{"compound": "SiF2CH3 adsorbed on Mo(110)", "method": "rev-vdW-DF2", "nearest surface Mo distance from adsorbate Si [angstrom]": 2.52, "nearest surface Mo distance from adsorbate F [angstrom]": 2.39, "C–H bond length in the adsorbate [angstrom]": 1.10, "C–Si bond length in the adsorbate [angstrom]": 1.86, "Si–F bond length in the adsorbate [angstrom]": 1.70}